First-principles data

Interstitial Ag in amorphous Y2O3 (mean over sites) was studied in r2SCAN meta-GGA (remark: the same calculation in HSE06 failed its lab check; a learned potential made the glass), where its trap level E_t − E_v (+3/+2) equals 0.31 eV, its trap level E_t − E_v (+2/+1) equals 0.52 eV, its trap level E_t − E_v (+1/0) equals 3.07 eV, its trap level E_t − E_v (0/-1) equals 2.69 eV, its trap level E_t − E_v (+3/+1) equals 0.41 eV and its trap level E_t − E_v (+1/-1) equals 2.88 eV.
Within r2SCAN+rVV10, amorphous Hf0.49Ti0.29Al0.22O1.89 (remark: a learned potential made the glass; this method failed its lab check; its conductivities tend to be low) is found to have an Allen-Feldman thermal conductivity at 600 K of 1.09 W/m·K.